1. monoclinic Ge3 N8 Si3 (space group #5), uniaxially strained by +3.6% along [100]: GGA-PBE effective mass of electrons 0.33 m_e
2. monoclinic Al1 Ga1 N3 Sc1 (space group #15): GGA-PBE (remark: doubtful) effective mass of electrons 0.56 m_e
3. tetragonal O5 Se2 Y2 Zr2 (space group #139), at 4 GPa: r²SCAN effective mass of electrons 0.69 m_e
4. monoclinic Hg1 Mg1 Se2 (space group #6), (001) in-plane biaxial strain of +1%: LDA effective mass of electrons 0.07 m_e